Crystal & Case & Theory & Remark & Result \\
\hline
CHCHCHCHCCHCH adsorbed on the Rh(100) surface & - & rev-vdW-DF2 & this method missed its lab check & formation energy referenced to gas-phase CH₄ and H₂ 5.36 eV \\
low-density amorphous InGaZnO₄ (mass density 5.24 g/cm³) containing an O_i defect & at a site where it rests at charge 0 as a peroxide ion, with O bonded to Ga at 1.91 Å, Ga at 1.95 Å, and O bonded to In at 2.17 Å, Fermi level at the conduction band minimum, against ½O2 & DFT (r2SCAN) & a learned potential made the glass; not checked against measurements, and a related check on crystals missed; one site in one model & defect formation energy E^f[X^q] for q = -2 -0.83 eV \\
interstitial O near the interface of amorphous SiO2 on amorphous InGaZnO4 & 3.7 Å into the amorphous InGaZnO4 from interface 1, bonded to 1 O at charge +2, bonded to 2 Ga + 1 In at charge -2, Fermi level at the VBM of amorphous InGaZnO4, against O2 molecules & DFT (r2SCAN) & one site in one model; the defect moves or rebonds away from this site; not checked against measurements & E^f (q = 0) 1.13 eV \\
CH₂CNCCH₂ adsorbate on the Co/Si-terminated CoSi₂(110) facet & - & RPBE//rev-vdW-DF2 & the same calculation in rev-vdW-DF2 missed its lab check & formation energy (gas-phase references: CH₄, NH₃, H₂) 6.25 eV \\
CCHC adsorbed on Ir(211) precovered with 5.5 O per nm² & 1.09 nm² cell & RPBE//rev-vdW-DF2 & the same calculation in rev-vdW-DF2 missed its lab check on clean surfaces & formation energy referenced to gas-phase CH₄ and H₂ 4.91 eV; change in adsorption energy relative to the clean surface (positive = weaker binding) 0.62 eV \\
H interstitial near the amorphous Al₂O₃/amorphous SiO₂ interface & 1.5 Å inside a-Al₂O₃ from interface 1, coordinated by 1 O (q = +1) or 2 Al (q = -1), EF = EV of a-Al₂O₃, H₂ molecule reference & hybrid DFT (HSE06) & one site in one model; the H stays a proton, with its electrons on the stack's own atoms; not checked against measurements & E^f (q = 0) 2.24 eV \\
interstitial Si near the interface of HfO2/SiO2 on Si(001) & 2.2 Å into the amorphous SiO2 from interface 2, the first interface of SiO2 with HfO2, bonded to 4 O at charge +2, bonded to 2 O at charge 0, Fermi level at the VBM of Si, against Si & HISS & one site in one model; includes a wider rearrangement of the stack; the defect moves or rebonds away from this site; not checked against measurements & E^f (q = 0) 2.42 eV \\
Si on Hf's site near the interface of monoclinic HfO2(001) on amorphous SiO2 & 3.9 Å into the monoclinic HfO2 from interface 1, at a site bonded to 7 O, Fermi level at the VBM of monoclinic HfO2, against Si and hcp Hf & DFT (r2SCAN) & one site in one model; not checked against measurements & E^f (q = 0) 4.22 eV; E^f (q = -1) 8.37 eV; E^f (q = -2) 12.52 eV \\
Al(N(CH3)2)Cl adsorbed on Al-terminated Ni2Al3(10-11) & - & RPBE//rev-vdW-DF2 & the same calculation in rev-vdW-DF2 missed its lab check & formation energy referenced to solid Al and gas-phase CH₄, NH₃, HCl and H₂ -0.03 eV \\
adsorbed CH₃CHOH on Me-amd-precovered (3.1 nm⁻²) Ru(0001) & 1.59 nm² cell, Me-amd: N,N'-dimethylacetamidinate & r²SCAN+rVV10//rev-vdW-DF2 & the same calculation in rev-vdW-DF2 missed its lab check on clean surfaces & formation energy (gas-phase references: CH₄, H₂O, H₂) 2.19 eV \\
interstitial O near SiO₂ on polar GaN faces & 3.0 Å into the GaN from interface 1, the Ga face, (0001), of GaN against SiO2, bonded to 4 Ga at charge +2, bonded to 3 Ga + 1 N at charge 0, Fermi level at the VBM of GaN, against O2 molecules & hybrid DFT (HSE06) & one site in one model; not checked against measurements & E^f (q = 0) 1.49 eV \\
interstitial O near the interface of HfO2/SiO2 on Si0.5Ge0.5(001) strained to Si & 0.1 Å into the amorphous SiO2 from interface 1, the upper (001) face of Si0.5Ge0.5 against SiO2, bonded to 2 Si at charge 0, bonded to 2 Si at charge -2, Fermi level at the VBM of Si0.5Ge0.5, against O2 molecules & DFT (r2SCAN) & one site in one model; the defect moves or rebonds away from this site; not checked against measurements & E^f (q = -2) -1.40 eV \\
Ta(HI)NI₃ adsorbate on an ε-TaN(101̄1) slab with N termination & - & rev-vdW-DF2 & this method missed its lab check; some starts fell apart, so it may be short-lived & ΔE_form (ref. Ta(s), HI(g), NH₃(g), H₂(g)) -7.69 eV \\
O interstitial in amorphous In-Zn-O (In:Zn = 5:1) & relative to (1/2)O₂ with EF at the CB minimum, site whose relaxed q = 0 state is a peroxy group, bonds in Å: first O to Zn 1.95 and In 2.36, second O to Zn 2.12 and In 2.15 & DD-PBE0 & a learned potential made the glass; not checked against measurements, and a related check on crystals missed; one site in one model; includes a lasting rearrangement of the glass & defect formation energy E^f[X^q] for q = -2 -0.98 eV \\
O vacancy in amorphous In2O3 (in cells of 150 atoms) & mean over sites, EF = E_CBM, vs. ½O₂ & DD-PBE0 & a learned potential made the glass; not checked against measurements; some of its traps are shallow in r2SCAN, and may ionise in a larger cell & defect formation energy E^f[X^q] for q = 0 3.13 eV \\
substitutional F at the O site in a-InGaZnO with In:Ga:Zn = 2:1:2 & O site, d(O–Zn) = 2.00, 2.10 Å and d(O–In) = 2.15, 2.18 Å in the defect-free cell, EF = E_CBM, chemical potentials from ½F₂ and ½O₂ & hybrid DFT (HSE06) & a learned potential made the glass; not checked against measurements; one site in one model; includes a lasting rearrangement of the glass & defect formation energy E^f[X^q] for q = -1 1.75 eV \\
Al(CH3CH(CH2)CH3) adsorbed on Al-terminated NiAl(100) & - & RPBE//rev-vdW-DF2 & the same calculation in rev-vdW-DF2 missed its lab check & ΔEf (vs. Al(s), CH₄(g), H₂(g)) 2.11 eV \\
an O vacancy in amorphous In-Al oxide (In:Al = 2:1) & mean over sites, Fermi level at the conduction band minimum, against ½O2 & hybrid DFT (HSE06) & a learned potential made the glass; not checked against measurements & defect formation energy E^f[X^q] for q = +2 3.11 eV \\
vacancy on the Ge site near the interface of SiO₂ and relaxed Si₀.₂₅Ge₀.₇₅ (001) & 4.7 Å inside the Si₀.₂₅Ge₀.₇₅ at interface 2, a site bonded to 3 Ge and 1 Si, Fermi level at Si₀.₂₅Ge₀.₇₅ VBM, with Ge as reservoir & HISS & one site in one model; includes a wider rearrangement of the stack; not converged with the cell's size; not checked against measurements & E^f (q = -1) 4.17 eV; E^f (q = -3) 6.16 eV; E^f (q = -4) 7.69 eV \\
interstitial H in the SiO₂/Ge(001) interface region & 0.4 Å into the amorphous SiO2 from interface 2, bonded to 1 O at charge +1, bonded to 1 O at charge -1, Fermi level at the VBM of Ge, against H2 molecules & DFT (r2SCAN) & one site in one model; the H stays a proton, with its electrons on the stack's own atoms; not checked against measurements & E^f (q = 0) 0.87 eV \\
Rh(CH₂CHCH) on Al/Rh-terminated RhAl(110) with 11.9 preadsorbed Al atoms/nm² & cell cross-section 1.01 nm^2 & rev-vdW-DF2 & this method missed its lab check on clean surfaces & ΔEf (vs. Rh(s), CH₄(g), H₂(g)) 1.07 eV \\
O interstitial in 3:1:2 (In:Ga:Zn) amorphous In-Ga-Zn oxide & where, in charge state 0, a peroxide bond joins an O bound to Zn (1.99 Å) and In (2.29, 2.36 Å) with an O bound to In (2.15, 2.48 Å), EF at the conduction band bottom, referenced to half the energy of O₂ & DD-PBE0 & a learned potential made the glass; not checked against measurements, and a related check on crystals missed; a single hole may be bound too weakly; one site in one model & defect formation energy E^f[X^q] for q = -1 0.26 eV \\
an O vacancy near the interface of SiO2 on Si0.75Ge0.25(110) strained to Si & 3.4 Å into the amorphous SiO2 from interface 2, at a site bonded to 2 Si, Fermi level at the VBM of Si0.75Ge0.25, against O2 molecules & hybrid DFT (HSE06) & one site in one model; its rebonding leaves an atom further out short of a bond; not checked against measurements & E^f (q = +2) 5.98 eV \\
interstitial H near the interface of amorphous La2O3 on amorphous SiO2 & 4.0 Å into the amorphous La2O3 from interface 1, bonded to 1 O at charge +2, bonded to 2 La at charge -1, Fermi level at the VBM of amorphous La2O3, against H2 molecules & HISS & one site in one model; its depth differs with its charge; not checked against measurements & E^f (q = -1) 3.56 eV \\